[ωB97X-D3(BJ)] the gas-phase ligand exchange RhCl3 + AlI3 → RhCl2I + AlClI2 (remark: a ground state's spin is unsure): reaction entropy at 298 K and 1 bar = 23.3 J/(mol K), zero-point contribution to the reaction enthalpy = -0.2 kJ/mol
[ωB97X-D3(BJ)] CrO2Cl2 + Zn(C2H5)2 → CrO2(C2H5)Cl + Zn(C2H5)Cl (gas-phase ligand exchange) (remark: a species has a lower, rearranged form): reaction entropy at 298 K and 1 bar = 4.2 J/(mol K), zero-point contribution to the reaction enthalpy = 1.4 kJ/mol
[ωB97X-D3(BJ)] protonolysis reaction SiH3N(CH3)2(g) + CH3OH(g) → SiH3OCH3(g) + HN(CH3)2(g): reaction entropy at 298 K and 1 bar = 2.6 J/(mol K), zero-point contribution to the reaction enthalpy = 2.8 kJ/mol
[ωB97X-D3(BJ)] gas-phase insertion Pt(CH3)2(cod) + SiF2 → Pt(SiF2CH3)(CH3)(cod), cod: 1,5-cyclooctadiene: reaction entropy at 298 K and 1 bar = -165.3 J/(mol K), zero-point contribution to the reaction enthalpy = 6.4 kJ/mol
[ωB97X-D3(BJ)] gas-phase reaction CoCp(CO) + Si(OH)(OSiH3)3 → CoH(OSi(OSiH3)3)Cp(CO), second reactant: a molecular model of a lone silanol; surface modeled: silica: reaction entropy at 298 K and 1 bar = -234.8 J/(mol K), zero-point contribution to the reaction enthalpy = 4.8 kJ/mol
[ωB97X-D3(BJ)] gas-phase reaction Si(OCH3)3(CH2CH2CH3) + cyclo[CH2SiH2CH2SiH2] → Si(OCH3)2(CH2CH2CH3)(CH2SiH2CH2SiH2OCH3), second reactant: a molecular model of a carbosilane ring of two Si; surface modeled: a low-k organosilicate: reaction entropy at 298 K and 1 bar = -167.7 J/(mol K), zero-point contribution to the reaction enthalpy = 6.2 kJ/mol
[ωB97X-D3(BJ)] the gas-phase ligand exchange AlH(CH3)2 + Si2H6 → AlH2(CH3) + CH3SiH2SiH3: reaction entropy at 298 K and 1 bar = 5.2 J/(mol K), zero-point contribution to the reaction enthalpy = 0.8 kJ/mol
[ωB97X-D3(BJ)] the gas-phase silylation MoCl4 + SiHCl3 → Mo(SiCl3)Cl3 + HCl: reaction entropy at 298 K and 1 bar = -17.0 J/(mol K), zero-point contribution to the reaction enthalpy = -5.9 kJ/mol
[ωB97X-D3(BJ)] the gas-phase reaction WCl5 + SiH(OSiH3)3 → W(Si(OSiH3)3)Cl4 + HCl, second reactant: a molecular model of a hydride; surface modeled: silica (remark: the new group bends back onto the metal, which a surface may not allow): reaction entropy at 298 K and 1 bar = -41.0 J/(mol K), zero-point contribution to the reaction enthalpy = -3.6 kJ/mol
[ωB97X-D3(BJ)] gas-phase oxidative addition Rh(C2H4)(acac) + NH3 → RhH(C2H4)(acac)(NH2), acac: acetylacetonate: reaction entropy at 298 K and 1 bar = -152.4 J/(mol K), zero-point contribution to the reaction enthalpy = 3.6 kJ/mol